r²SCAN run on CaBe2Ge2-type ThCo2P2 finished: average QTAIM atomic volume of Th = 19.3 Å^3, average QTAIM atomic volume of Co = 11.5 Å^3, average QTAIM atomic volume of P = 15.6 Å^3
r²SCAN run on TiPdAuZn in F-43m, cubic finished: average QTAIM atomic volume of Ti = 9.8 Å^3, average QTAIM atomic volume of Pd = 18.6 Å^3, average QTAIM atomic volume of Au = 21.3 Å^3, average QTAIM atomic volume of Zn = 12.1 Å^3
r²SCAN run on BaPd2AuP in P4/nmm, tetragonal finished: average QTAIM atomic volume of Ba = 23.5 Å^3, average QTAIM atomic volume of Pd = 20.0 Å^3, average QTAIM atomic volume of Au = 22.7 Å^3, average QTAIM atomic volume of P = 17.1 Å^3
r²SCAN run on KPb2OsO6 in P21/c finished: average QTAIM atomic volume of K = 18.5 Å^3, average QTAIM atomic volume of Pb = 21.8 Å^3, average QTAIM atomic volume of Os = 9.6 Å^3, average QTAIM atomic volume of O = 13.9 Å^3
r²SCAN run on Ca2PdPt3Sb4 in P-4m2, tetragonal finished: average QTAIM atomic volume of Ca = 15.1 Å^3, average QTAIM atomic volume of Pd = 21.4 Å^3, average QTAIM atomic volume of Pt = 26.6 Å^3, average QTAIM atomic volume of Sb = 23.8 Å^3
r²SCAN run on LaNi3Al9 in R32, rhombohedral finished: average QTAIM atomic volume of La = 21.1 Å^3, average QTAIM atomic volume of Ni = 28.0 Å^3, average QTAIM atomic volume of Al = 11.8 Å^3
r²SCAN run on Er2Cr2C3 in C2/m, monoclinic finished: average QTAIM atomic volume of Er = 14.8 Å^3, average QTAIM atomic volume of Cr = 10.7 Å^3, average QTAIM atomic volume of C = 13.6 Å^3
r²SCAN run on BaGaF6 in R-3m, rhombohedral finished: average QTAIM atomic volume of Ba = 22.6 Å^3, average QTAIM atomic volume of Ga = 6.4 Å^3, average QTAIM atomic volume of F = 14.0 Å^3
r²SCAN run on HfPd2Au6 in C2/m, monoclinic finished: average QTAIM atomic volume of Hf = 12.2 Å^3, average QTAIM atomic volume of Pd = 16.2 Å^3, average QTAIM atomic volume of Au = 18.3 Å^3
r²SCAN run on ZrAlSi in Cmcm finished: average QTAIM atomic volume of Zr = 15.1 Å^3, average QTAIM atomic volume of Al = 10.5 Å^3, average QTAIM atomic volume of Si = 25.1 Å^3
r²SCAN run on SrCa2Ga6 in P6/mmm, hexagonal finished: average QTAIM atomic volume of Sr = 19.9 Å^3, average QTAIM atomic volume of Ca = 15.7 Å^3, average QTAIM atomic volume of Ga = 27.3 Å^3
r²SCAN run on PtAg6Au12 in R-3 finished: average QTAIM atomic volume of Pt = 18.6 Å^3, average QTAIM atomic volume of Ag = 15.7 Å^3, average QTAIM atomic volume of Au = 18.0 Å^3